First-principles data

interfacial diffusion of Mo along the Ti-terminated Ir(111)–TiN(111) coincidence boundary (near-coincidence 16:13 cell, rotated through 13.9°, TiN layer under 0.8% and 0.8% in-plane strain) was studied in RPBE (remark: the same calculation in r2SCAN missed its lab check; an idealized interface; metastable, as the host can rebuild around the defect), where its energy of the Mo–vacancy pair on the Ir lattice sites above the Mo ground-state configuration there equals 1.17 eV.